DFT results

1. shandite-type Sn2Ni3S2, (0001)-plane biaxial strain: -0.75%: PBEsol N(E) within ~0.2 eV of EF 0.516 states/eV per atom, energy relative to the unstrained structure 0.814 meV atom⁻¹, average in-plane stress (σxx + σyy)/2 (tensile > 0) -1.103 GPa